Computed values

When CaBaSrNSb (Pmmm, orthorhombic) is calculated with r²SCAN, the elastic Debye temperature θD is 305.1 K.
We ran PBEsol on Cd₂BaK₂Te₄ (C2/m, monoclinic) and found that its elastic Debye temperature θD is 105.5 K.
When SnCoFeCuGe (Pmma, orthorhombic) is calculated with PET-OMat-S (machine-learned potential), the elastic Debye temperature θD is 391.9 K.
When In₂PdMg₅ (I4/mmm, tetragonal) is calculated with r²SCAN, the elastic Debye temperature θD is 265.0 K.
When Sn₃PtSr (Fmm2, orthorhombic) is calculated with r²SCAN, the elastic Debye temperature θD is 178.7 K.
We ran PET-OMat-S (machine-learned potential) on Ru₄Fe₄Ir (I4/mmm, tetragonal) and found that its elastic Debye temperature θD is 523.0 K.
We ran PBEsol on BiAu₅S₄ (P1̄, triclinic) and found that its elastic Debye temperature θD is 134.4 K.
When SnGe2SiO8 (P2/m) is calculated with rigid-ion Morse (force field), the elastic Debye temperature θD is 736.5 K.
When Zr3Pt4Si4 (Immm) is calculated with PBEsol, the elastic Debye temperature θD is 392.0 K.
We ran PBEsol on Ba3Lu2O6 (I4/mmm) and found that its elastic Debye temperature θD is 302.5 K.
We ran LDA on SbAsP₆ (R3, rhombohedral) and found that its elastic Debye temperature θD is 264.3 K.
When ZnYMgCa (P4mm, tetragonal) is calculated with PBEsol, the elastic Debye temperature θD is 276.6 K.